formula & space group & case & method & remark & result \\
\hline
Ga$_{3}$Al$_{3}$P$_{5}$As & #1 & neutral P self-interstitial, 24-atom cell & DFT-PBE & - & maximum host-atom displacement Δr$_{max}$ 0.740 angstrom \\
CdO & #225 & substitutional In on the Cd site, 6.25% In & DFT (LDA) & - & electronic density of states near the Fermi level (within about 0.4 eV) 0.038 states/eV per atom \\
VTaO$_{4}$ & #119 & - & SevenNet-l3i5 (machine-learned potential) & without LO-TO splitting & maximum zone-center phonon frequency (no LO-TO splitting) 549 cm^-1 \\
Ge4TeSe3 & R3m & - & DFT-PBEsol & - & G$_{H}$ 28.83 GPa; isotropic Young's modulus in the Voigt–Reuss–Hill (VRH) scheme 71.32 GPa; elastic constant C$_{11}$ 103.3 GPa; elastic constant C$_{12}$ 25.50 GPa; elastic constant C$_{13}$ 28.82 GPa; elastic constant C$_{33}$ 52.52 GPa \\
Co$_{4}$Ag$_{3}$Pd & #166 & - & DFT-PBEsol & - & atomic volume 13.5 A^3/atom \\
ZrTiSi2 & Pmn21 & (100) surface, 7.5 Å film & WC & - & electronic density of states near the Fermi level (within about 0.2 eV) 0.594 states/eV per atom \\
pyrite-type PdSe$_{2}$ & - & - & DFT-r2SCAN & - & electronic density of states near the Fermi level (within about 0.4 eV) 0.534 states/eV per atom \\
Sc3AlN4 & P21/m & - & DFT-PBEsol & - & minimum interatomic distance 2.094 angstrom \\
ZnAg3 & P63/mmc & Cu substituting for Zn, 16.7% Cu & DFT-r2SCAN & doubtful & electronic density of states near the Fermi level (within about 0.4 eV) 0.252 states/eV per atom \\
ordered PbS$_{0.5}$Se$_{0.5}$ & #166 & neutral Se-on-Pb antisite defect, 28-atom cell & DFT-PBE & - & average outward displacement of the defect's nearest neighbors 0.065 angstrom; maximum host-atom displacement Δr$_{max}$ 0.156 angstrom \\
WIrO4 & Cmmm & (100) surface, 9.9 Å film & DFT-PBE & - & ⟨d$_{NN}$⟩ 1.952 angstrom; slab thickness between the outermost nuclei 9.371 angstrom; minimum interatomic distance 1.819 angstrom \\
Hf$_{4}$N$_{3}$ (100) surface & #139 & 4.5 Å film & MACE-MPA-0 (machine-learned potential) & - & surface energy per unit area 1.62 J/m2 \\
NbSiC2 & P63mc & Ta substituting for Nb, 1 in 8 & DFT (LDA) & - & substitutional energy -0.12 eV \\
Rb$_{2}$CdHgF$_{6}$ & #225 & - & RPBE & - & atomic volume 19.5 A^3/atom \\
K$_{2}$SbNbO$_{6}$ & #25 & neutral K-on-Sb antisite defect, 40-atom cell & DFT-PBEsol & doubtful: the moment doesn't fit the electron count, so bands are partly filled on this k-mesh & total magnetization of the cell 1.76 Bohr magnetons; largest local magnetic moment (spin contribution) 0.230 Bohr magnetons \\
KCaCO3F & P-6m2 & (11-20) surface, 12.9 Å film & HSE06@PBE & - & E$_{vac}$ − E$_{CBM}$ 1.48 eV \\
NaInSe$_{2}$ (11$\bar{2}$0) surface & #166 & 4.0 Å film & DFT-PBEsol & - & E$_{vac}$ − E$_{CBM}$ 3.39 eV \\
PbCd$_{4}$S$_{5}$ & #12 & neutral S-site vacancy (next to 4 Cd and 2 Pb), 30-atom cell & DFT-PBEsol & - & calculated occupied-unoccupied gap 0.172 eV \\
ScGa$_{3}$C$_{3}$ & #194 & neutral Ga-site vacancy (4-fold site), 56-atom cell, from the pure elements & PET-MAD-S 1.6+D3(BJ) (machine-learned potential) & - & E$_{f}$ 3.67 eV \\
ordered ZnS$_{0.5}$Te$_{0.5}$ & #160 & substitutional Ga on the Zn site (next to 3 S and 1 Te), 25% Ga & DFT-PBEsol & - & calculated occupied-unoccupied gap 0.000 eV \\
TiTaAl$_{6}$ & #65 & substitutional Sn on the Al site (site 3 of 3), under +1.5% of biaxial strain in the (001) plane ({110} on the underlying tetragonal axes), 1 in 24 & DFT-PBE & - & substitutional energy 1.26 eV \\
Ag2ReTcO8 & I-4 & - & DFT-r2SCAN & - & formation enthalpy -1.32 eV per atom \\
RhAuPb$_{4}$ (100) surface & #97 & 7.0 Å film & DFT-PBEsol & - & work function Φ 3.63 eV \\
Zr$_{2}$S$_{2}$SeTe & #156 & neutral Se-on-Te antisite defect, 24-atom cell, from the pure elements & DFT-PBEsol & doubtful: it includes the strain energy of another functional's geometry & E$_{f}$ -0.80 eV \\